Zn diffusion along the coincidence interface of Ru(0001) with O-terminated α-quartz SiO2(0001), matched at 13:4 surface cells, rotated by 13.9°, SiO2 strained by -0.9% and -0.9% by r2SCAN meta-GGA (remark: this method missed its lab check; an idealized interface; metastable, as the host can rebuild around the defect) -> E$_{m}$ of the Zn interstitial/interstitialcy along [2$\bar{1}$$\bar{1}$0] 1.22 eV, E$_{m}$ of the Zn interstitial/interstitialcy along [01$\bar{1}$0] 1.22 eV